First-principles data

compound & space group & system & method & specific surface energy [J/m²] \\
\hline
B33 ZrNi & #63 & (010)-oriented surface, NSP calculation & DFT-r2SCAN & 1.64 \\
Y$_{3}$Ni & #62 & (021)-oriented surface & DFT-r2SCAN & 1.14 \\